First-principles data

crystal	symmetry	system	experiment	method	remark	result
HfCr4Al3	No. 123	-	-	AM05	-	net magnetic moment 1.2 μB per atom
La2WO6	No. 12	-	La2WO6 (phase not stated): formation enthalpy -2807 kJ/mol	DFT (PBEsol)	-	formation energy -3.1 eV per atom
TlInCdGeTe4	I222	-	-	TASK	doubtful	mean electron effective mass 0.39 electron masses
ordered In0.5Al0.25Ga0.25Se	No. 1	-	-	TM	-	calculated band gap 0.4 eV
ordered Ti4Mo0.5W0.5Co3	No. 139	using the Ti8MoWRh6 cell parameters	-	DFT (PBEsol)	-	density of states within about 0.4 eV of the Fermi level 1.083 states/eV per atom; spin polarisation near the Fermi level 4.95 %; largest spin moment on one atom 0.567 μB
ZrAl3-type MnPd3	-	biaxially strained by -1.5% in the (001) plane	-	DFT (PBEsol)	-	net magnetic moment 1.1 μB per atom
Ba2BiPO2Te3	No. 8	-	-	DFT (r2SCAN)	-	mean distance from the P site to its first shell of neighbours 1.561 Å
Ga2Al4P5As	No. 156	biaxially strained by -4.5% in the (0001) plane	-	DFT (PBEsol)	-	median energy of the optical transitions 4.643 eV; energy relative to the unstrained cell 52.64 meV/atom; mean in-plane stress, positive in tension -9.482 GPa
ordered Ge0.5Sn0.25Si0.25O2	No. 47	-2% uniaxial deformation along [001]	-	evGW0@PBEsol	-	calculated smallest direct gap 4.289 eV
TaRhCoHg	No. 119	-	-	BEEF-vdW	-	volume 16 Å³ per atom
Mo3TaSe8	No. 164	-	-	r2SCAN+rVV10	-	density 7.266 g/cm³; mean distance to the nearest neighbour 2.559 Å; lattice constant a 3.368 Å; lattice constant c 25.60 Å; mean distance from the Mo site to its 6 nearest neighbours 2.554 Å
scandium monotelluride	No. 194	-	-	LAK	-	density of states within about 0.2 eV of the Fermi level 0.648 states/eV per atom